First-principles data

Q: What does HSE give for orthorhombic BeCr3O6 (Pmn21, no. 31)?
A: The calculated energy band gap is 1.78 eV.

Task: estimate the HSE result for tetragonal Tl2Mg3Te4 (P42/nnm, no. 134).
Answer: calculated energy band gap 1.82 eV

Q: What does r2SCAN+rVV10 give for RbIrPb3 (P63/mmc)?
A: The calculated energy band gap is 0.00 eV.

Q: What does HSE give for trigonal PbAs2O6 (P-31m, no. 162)?
A: The calculated energy band gap is 3.86 eV.